{"formula": "ordered Cu2ZnSi0.5Ge0.5Se4", "sg": "Amm2", "xc": "HSE03", "remark": "doubtful: it includes the strain energy of another functional's geometry", "mixing energy relative to Cu2ZnGeSe4 and Cu2ZnSiSe4 in the I-42m structure [meV atom⁻¹]": 0.927}